DFT results

TaTiSi2 in Pmc21 was studied in PET-OMat-S (machine-learned potential), where its wavenumber of the lowest-lying optical phonon at the Brillouin zone centre (negative if imaginary) equals 116.0 1/cm.
Ti2VC3 in Immm, #71 was studied in PET-OMAD-S (machine-learned potential), where its wavenumber of the lowest-lying optical phonon at the Brillouin zone centre (negative if imaginary) equals 224.6 1/cm.
BaMg2P2 in P-3m1, #164 was studied in PET-OMat-S (machine-learned potential), where its wavenumber of the lowest-lying optical phonon at the Brillouin zone centre (negative if imaginary) equals 97.97 1/cm.
A sheet of Al2SeS (-1% biaxial strain in its plane) was studied in MACE-MPA-0 (machine-learned potential), where its wavenumber of the lowest-lying optical phonon at the Brillouin zone centre (negative if imaginary) equals 70.85 1/cm.